At the RPBE on r²SCAN+rVV10 geometries level, one Fe atom on defect-free freestanding single-layer InSe (remark: not checked against measurements; may not be converged; assumes that the spin changes freely) shows a permeation barrier across the sheet, referenced to the lowest-energy site of 1.18 eV.
At the rev-vdW-DF2 on r²SCAN+rVV10 geometries level, one iridium atom on free-standing monolayer 1H-WSe2 with oxygen in place of one selenium of the upper face (remark: not checked against measurements; the saddle is unconfirmed) shows a permeation barrier across the sheet, referenced to the lowest-energy site of 2.04 eV.